Simulation summary

According to RPBE, a Ru(0001) B step with a triangular microfacet, Si at every third edge position and a single Ru adatom at it (remark: the same calculation in r2SCAN+rVV10 missed its lab check on metal adatoms; functionals disagree on its spin; the added element's arrangement is assumed) has an E_ads at the step foot (vs. free atom, negative = bound) of -5.099 eV.
At the RPBE level, a single Ru adatom at an A step (with a square microfacet) of Ir(111) (remark: the same calculation in r2SCAN+rVV10 missed its lab check on metal adatoms; functionals disagree on its spin) shows an E_ads at the step foot (vs. free atom, negative = bound) of -5.650 eV.
At the r2SCAN+rVV10 level, a lone Ru adatom at a square-microfaceted A step on Cu(111) (remark: this method missed its lab check on metal adatoms; the adatom is metastable, as it's lower once it enters or rearranges the surface) shows an E_ads at the step foot (vs. free atom, negative = bound) of -4.482 eV.
According to RPBE, a single Rh adatom at a B-type step on Rh(111) with 50% In in the edge row, at every other site (remark: the same calculation in r2SCAN+rVV10 missed its lab check on metal adatoms; the adatom is metastable, as it's lower once it enters or rearranges the surface; the added element's arrangement is assumed) has an E_ads at the step foot (vs. free atom, negative = bound) of -4.359 eV.
At the RPBE level, a lone Cu adatom at a step of Mo(110) whose edge runs along a close-packed row (remark: the same calculation in r2SCAN+rVV10 missed its lab check on metal adatoms) shows an E_ads at the step foot (vs. free atom, negative = bound) of -3.341 eV.
According to RPBE, an individual Cu adatom at the Al(111) B-step with triangular microfacets (remark: the same calculation in r2SCAN+rVV10 missed its lab check on metal adatoms) has an E_ads at the step foot (vs. free atom, negative = bound) of -3.107 eV.
At the r2SCAN+rVV10 level, an individual Cu adatom at the Pt(111) B-step with triangular microfacets (remark: this method missed its lab check on metal adatoms; the slab's magnetism may be an artefact) shows an E_ads at the step foot (vs. free atom, negative = bound) of -4.249 eV.